SnSe(010) (Cmcm)/tetragonal Ca4As2O(001) interface
functional: r2SCAN+rVV10
ideal work of separation (W_sep): 0.666 J m⁻²
closest atomic contact across the interface: 2.92 angstrom
dipole-induced potential shift at the interface: 0.836 eV